B3LYP-D4/C-PCM gives OH⁻-induced B–O cleavage of the anionic cluster [BF3-OSiH3]⁻ (a borosilicate glass model) in water (microsolvated by 3 additional H2O, c(etchant) = 1 mol/L, direct path without an adduct) (remark: this method missed its lab check; continuum solvation is poor at so high a charge) a Gibbs energy rise at 25 °C (between the two points that set ωB97M-V's barrier) of 198.6 kJ/mol. B3LYP-D4/C-PCM predicts that the splitting of the silicon model compound SiH2(OH)-SiH3 at the Si-Si bond by the NH2O⁻ anion in water (plus 3 explicit H2O, etchant conc. 1 M, proceeding associatively) (remark: this method missed its lab check) has a Gibbs energy rise at 25 °C (between the two points that set ωB97M-V's barrier) of 41.5 kJ/mol. B3LYP-D4/C-PCM gives the SiF3-Si(GeH3)3 SiGe cluster model with its Si-Si bond oxidized by HO2⁻ in aqueous solution (with 3 extra water molecules treated explicitly, 1 mol L⁻¹ etchant, oxidation via a multistep mechanism) (remark: this method missed its lab check; another path, with a much lower barrier, may be taken instead) a Gibbs energy rise at 25 °C (between the two points that set ωB97M-V's barrier) of 21.5 kJ/mol.